Calculated properties

| Crystal | Symmetry | Case | Method | Remark | Result |
|---|---|---|---|---|---|
| In2SSe2 | Imm2 | - | PBEsol+D3 | - | energy of formation -0.57 eV/atom |
| MgZn₂Al₃ | Cmmm, no. 65 | - | r2SCAN | - | lowest optical phonon at the zone centre (negative if imaginary) 93.82 cm⁻¹ |
| RbWF₆ | R-3, no. 148 | - | PET-OMat-S (machine-learned potential) | without LO-TO splitting | top optical phonon 651 cm-1 |
| B₂CS | I-42d, no. 122 | - | r2SCAN | - | hole mass (harmonic mean over directions) 0.326 m_e; shear modulus (Hill average) 225.0 GPa; Young's modulus (Hill average) 503.5 GPa; elastic constant C11 475.0 GPa; elastic constant C12 72.76 GPa |
| Rb₃PSe₄ | I-43m, no. 217 | - | HSE06 | - | calculated smallest direct gap 3.041 eV |
| SnInBiSe | P3m1, no. 156 | - | PET-OMAD-S+D3(BJ) (machine-learned potential) | - | bulk modulus 40 GPa |
| Hf₂PdIr | Fm-3m, no. 225 | using the Hf₂MnIr cell parameters | PBEsol | - | density of states within about 0.2 eV of the Fermi level 0.712 states/eV per atom |
| HgAuBi2As2 | Pm | - | PET-OMat-S (machine-learned potential) | - | volume 27.4 Å³/atom |